compound & space group & system & theory & calculated band-gap energy [eV] \\
\hline
Al$_7$P$_3$AsSb$_3$ & Imm2, #44 & - & OFR2 & 0.00 \\
BaSr3SeTe3 & Amm2 & -2% biaxial strain in the (010) plane & TPSSh & 2.23 \\
C$_8$H$_7$NO$_2$ & P2$_1$, #4 & - & HISS & 3.87 \\
HgMgSeTe & P-4m2 & - & HSE06 & 1.27 \\